Calculated properties

According to r²SCAN+rVV10, the removal of one surface atom as Pd(g) on initially bare Pd(111), after adsorbing 7.6 Br per nm² (0.79 nm² cell) (remark: not checked against measurements; a rebuilt layer, which a real surface needn't reach; an upper bound; its electronic state is in doubt; r2SCAN+rVV10's magnetism here may be an artefact) has a removal energy (at the easiest site found, with any ligands taken from the surface) of 4.83 eV.
According to rev-vdW-DF2, the dissociation of adsorbed SiCl4 into adsorbed SiCl3 and Cl on F-covered, Si-terminated tetragonal MoSi2(112) (14.5 F nm⁻²) (1.24 nm² cell) (remark: the layer has a lower arrangement that the search missed; the saddle has no imaginary mode on a rigid slab; the surface itself rearranges; may include a further rebuilding of the surface; the saddle is mainly another motion than the bond's breaking) has a Cl-Si distance in the transition state (breaking bond) of 2.92 Å, a net Bader charge on the adsorbate in the transition state of -0.35 e and a zero-point correction to the forward barrier of -0.01 eV.
According to r²SCAN-D4/SMD//B3LYP-D4 with no outer waters and a literature proton hydration energy, the aqueous-phase conversion of [Fe(C2HO4)(H2O)4]⁺ to [Fe(C2O4)(H2O)4] with release of H⁺ (ligand, in any protonation state: oxalate) (remark: the same calculation in ωB97M-V/SMD missed its lab check; the method's mean absolute error on like measurements is 4.0 log units) has a pKa at 25 °C of 0.6.
According to PBEsol, the band of the O-H stretch of weakly hydrogen-bonded OH bonded to Si (3 modes per cell) at the reacting site after the step O-SiMe3* + Al2Me6 → O-Al2Me5* + SiMe4 (earlier: SiMe3(NMe2) binds at O-H and loses NMe2 as HNMe2) on α-cristobalite SiO2(101) surface with 4.9 single silanol groups per nm² (1.6 nm² cell) (remark: the product may have lower forms) has a mean length of the stretching bonds of 0.981 Å.